Calculated properties

We ran DFT (PBEsol) on Cu_Y[0] in Y-Ag-Cu-In compound YAgCuIn in F-43m (32-atom cell, from the pure elements) and found that its E_form is 2.27 eV.
When Lu_Y in magnesium yttrium platinum phosphide MgYPt2P2 in P6_3/mmc (1 in 6) is calculated with r2SCAN meta-GGA, the unit-cell parameter a is 4.017 angstrom, the c is 15.08 angstrom, the avg. dopant–NN distance (12 neighbors) is 3.037 angstrom and the lattice volume change on a per-atom basis is -0.384 %.
We ran HSE06 hybrid DFT on Bi_Pd in beta-PdCu (1 in 16) (remark: doubtful) and found that its DOS near EF (about ±0.4 eV) is 0.201 states/eV per atom.
When the Ti-Fe-Al compound TiFeAl2 in F-43m is calculated with HSE06 hybrid DFT, the unit-cell parameter a is 5.939 angstrom, the mass per unit volume is 5.001 g/cm³, the average distance from each atom to its closest neighbor is 2.571 angstrom and the average nearest-neighbor distance around Fe (CN = 8) is 2.571 angstrom.
We ran HSE12s on the (10-10) surface plane of manganese aluminum silicide MnAl6Si2 in P-62m (5.9 Å film) (remark: doubtful: it includes the strain energy of another functional's geometry) and found that its E_surf is 0.54 J/m2.
When LaRuIn4 in Pmma is calculated with PET-OMat-S (machine-learned potential) (remark: without LO-TO splitting), the highest Γ-point phonon frequency is 244 cm-1.
We ran rMS-RPBEl on the (0001) surface plane of Mo-Ru compound MoRu2 in P6_3/mmc (19.6 Å film) and found that its E_surf is 2.22 J/m2.
When the Co-Ru-Ni compound CoRu3Ni3 in Imm2 is calculated with HISS, the computed E_gap is 0.00 eV.
We ran revTPSS on Y2Pt2In3 in C2/m and found that its DOS near EF (about ±0.4 eV) is 0.606 states/eV per atom.
When the (110) surface plane of Au-Zn-Ga compound AuZn2Ga in P4/mmm (9.8 Å film) is calculated with r²SCAN+SOC, the E_surf is 0.47 J/m2.
We ran r²SCAN+D3(BJ)+SOC on V_Sb[0] (3-fold site) in Sb3Se2 in R-3m (35-atom cell) and found that its DOS near EF (about ±0.4 eV) is 0.401 states/eV per atom.
When the titanium tantalum carbide Ti5Ta3C4 in Cm is calculated with r²SCAN+SOC, the DOS near EF (about ±0.4 eV) is 0.584 states/eV per atom.
When a film with its surfaces parallel to the (0001) planes of Ca-Mg-Y compound Ca3Mg4Y2 (about 10 Å thick (on the ordered crystal's own axes), with Ba for the outermost Ca) is calculated with PBEsol+SOC, the DOS near EF (about ±0.2 eV) is 1.214 states/eV per atom.
We ran DFT (PBEsol) on the (110) surface of TiRu5Si4 in P4/mmm (8.3 Å film) and found that its DOS near EF (about ±0.2 eV) is 0.469 states/eV per atom.
When the (010) surface of InAlN2 in Pna21 (6.6 Å film) is calculated with r2SCAN meta-GGA, the E_surf is 1.94 J/m2.
We ran rVV10 on In2Ga4Te3S3 in Cm and found that its atomic volume is 27.9 Å³/atom.